Computed values

enargite (Cu$_3$AsS$_4$) by HSE06 with spin-orbit coupling -> difference between the direct and fundamental band gaps (HSE06+SOC) 0.00 eV, SOC-induced band gap narrowing (HSE06) 0.00 eV